When SrCa3Pt6Cu2 [R3m] is calculated with r2SCAN+SOC (remark: doubtful: it includes the strain energy of another functional's geometry), the ΔH_mix relative to Ca₂Pt₃Cu (R3̄m) and Sr₂Pt₃Cu (R3̄m) is 5.086 meV atom⁻¹.